Calculated properties

a 4-atom Mo cluster on monolayer MoSe2, lowest form found, unreacted with the surface by r2SCAN+rVV10 (remark: this method missed its lab check; rests on an intact structure that is metastable against reacting with the surface) -> Eb = [n E_adatom/slab − E_cluster/slab − (n − 1) E_slab]/n 1.76 eV, dissociation energy for loss of one atom as an isolated adatom 2.95 eV, energy per atom relative to the bulk metal 3.26 eV, energy released per atom on forming the adsorbed cluster from free gas-phase atoms (positive if exothermic) 2.73 eV, energy cost of dividing into two surface-bound clusters with 2 and 2 atoms 3.08 eV
aqueous conversion of [In(NH3)3(H2O)3]³⁺ (octahedral, singlet) to [In(NH3)3(H2O)2]³⁺ (trigonal bipyramidal, singlet), balanced by liquid water by ωB97M-V/SMD//B3LYP-D4 with no outer waters (remark: not checked against measurements) -> standard Gibbs energy change (ΔG°, 25 °C) 20.2 kJ mol⁻¹
amorphous In-Ga oxide (In:Ga = 3:1), In atom (neighbours O at 2.08, 2.08, 2.14, 2.18 and 2.29 Å; nearest metal In at 3.11 Å; 3.27 Å from the defect) at an O vacancy holding one H (charge 0; as H on metal; the missing O was bonded to 4 In; nearest metals In at 1.9 Å, In at 2.0 Å, In at 2.4 Å, In at 3.8 Å and In at 3.8 Å) by LAK on r2SCAN geometries (remark: not checked against measurements; a learned potential made the glass; it may ionize in a larger cell; the isotropic part lacks core polarization; this form is never the stable one in HSE06) -> ¹¹⁵In hyperfine tensor average (Axx + Ayy + Azz)/3 171 MHz, smallest-magnitude principal value of the ¹¹⁵In hyperfine tensor 166 MHz, ¹¹⁵In A-tensor principal value (middle by absolute value) 166 MHz, strongest principal hyperfine coupling to the indium-115 nucleus 180 MHz
TiCl4 on C-type (bixbyite) Y2O3(111) after fluorination to 3.1 bridging F per square nanometre, coverage 0.52 per nm², intact by RPBE-D3//r2SCAN+rVV10 (remark: not checked against measurements; partly dissociated, with a bond stretched by over 18%; a bond of the surface opens) -> adsorption energy (negative if bound) -1.90 eV
gaseous Al(O)H, name: hydridooxoaluminium by binary-encounter-Bethe (BEB) theory on Hartree-Fock orbitals with an ωB97M-V threshold (remark: not checked against measurements) -> Maxwellian electron-impact ionization rate coefficient at Te = 2 eV 2.1e-16 m³/s, Maxwellian electron-impact ionization rate coefficient at Te = 3 eV 1.6e-15 m³/s, Maxwellian electron-impact ionization rate coefficient at Te = 5 eV 9.3e-15 m³/s, Maxwellian electron-impact ionization rate coefficient at Te = 10 eV 4.3e-14 m³/s
melt-quenched amorphous InGaZnO4 (quench rate 270 K/ps), O atom (bonded to 3 In and 1 Zn; 3.01 Å from the defect) at an O vacancy holding two H (charge +2; as one H on metal and a hydroxyl; the missing O was bonded to 2 In, 1 Ga and 1 Zn; nearest metals Ga at 1.7 Å, Zn at 2.2 Å, In at 2.3 Å, In at 2.3 Å and In at 3.7 Å) by r²SCAN (remark: such values missed their lab check; a learned potential made the glass) -> ¹⁷O QCC (C_Q) 3.68 MHz, asymmetry ηQ of the quadrupole coupling tensor 0.47
ordered Hf0.5Zr0.5O2 [Pc, #7], N on the O site, polar orthorhombic phase, Hf and Zr in alternate (001) planes, charge +1, on the O site with 2 Hf at 2.04 to 2.13 Å and 1 Zr at 2.17 Å, atom: Hf with 6 O at 2.03 to 2.18 Å and 1 N at 2.20 Å, 2.2 Å from the defect by HSE06 ΔSCF on r2SCAN geometries (remark: such values missed their lab check, which had only other elements; the frozen core may make Hf's shifts 10 to 20% too large) -> Hf 4f BE shift vs. pristine crystal -0.15 eV
amorphous SiO2 with 4.1 OH per nm², bis(cyclopentadienyl)ruthenium adsorbed on a full inhibitor layer of acetic acid (bound by AcOH + OH* → C2H3O2* + H2O; 3.4 per nm²), less one molecule per cell,, 1.45 nm² cell by HSE06-D3(BJ)//r2SCAN+rVV10 (remark: not checked against measurements; one patch of a glass that a learned potential made; the slab has a lower form) -> energy of molecular adsorption, with negative values meaning bound -0.69 eV